First-principles data

r2SCAN+rVV10 run on α-cristobalite SiO2(101) with 4.9 single silanols per nm², band of the symmetric Si-O stretch of O bonded to C and Si (mixed with the skeletal bend at Si bonded to C and three O; one mode per cell) at the reacting site after the step O-H* + Si(nPr)(OMe)3 → O-Si(nPr)(OMe)2* + MeOH, 1.6 nm² cell (remark: not checked against measurements; the product may have lower forms) finished: IR band intensity per simulation cell (electric field along the surface normal) = 22 km/mol